Simulation summary

CuAsTe(011) slab (Pnma), slab: large by r²SCAN -> adsorption energy of H by r2SCAN -0.15 eV, adsorption energy of S by r2SCAN 0.14 eV, adsorption energy of H less that of S by r2SCAN -0.29 eV